When the tetragonal CaPd4In2(100) surface (I4/mcm) (7.9 Å thick film) is calculated with DFT-r2SCAN (remark: doubtful), the density of states within about 0.2 eV of the Fermi level is 0.442 states/eV per atom.
When the tetragonal Nb2Mo(100) surface (I4/mmm) (8.0 Å thick film) is calculated with DFT (LDA), the density of states within about 0.2 eV of the Fermi level is 1.082 states/eV per atom.